N impurity replacing O at the 180° DW on (010) in the polar o-phase (Pca2_1) of HfO2, with the tetragonal pattern kept and the polar layers in register, at +1% biaxial strain across the polar axis, charge -1, defect at (0.25, 0.75, 0.25) of the non-polar parent's cell, 3-fold O site, one defect per 53 Å² of wall, wall moving with oxygen staying in its cation tetrahedron; PBEsol on r2SCAN+rVV10 geometries (remark: not checked against measurements; uncorrected for its images' field, which can attract the wall); energy barrier for the DW to step through the point defect, easy direction of motion 0.043 eV; migration barrier for the domain-wall step through the defect, harder direction 0.049 eV; highest overall energy barrier for domain-wall motion past the defect in the easier direction 0.392 eV; ΔE_barrier for the DW to pass the defect, overall, harder direction 0.393 eV
Zr impurity replacing Hf at the 180° DW on (010) in the polar o-phase (Pca2_1) of Hf0.5Zr0.5O2, tetragonal pattern kept, polar layers in register, cation planes ordered alternately along c, +1% biaxial strain transverse to the polar axis, charge 0, defect at (0, 0, 0) (non-polar parent cell), 1 defect per 53 Å² of wall, path with O staying inside its cation tetrahedron; LDA on r2SCAN+rVV10 geometries (remark: not checked against measurements; may be far too low, as this method favours a form midway through the step); energy barrier for the DW to step through the point defect, easy direction of motion 0.102 eV; migration barrier for the domain-wall step through the defect, harder direction 0.129 eV; Eb of the pristine domain wall (same wall area) 0.138 eV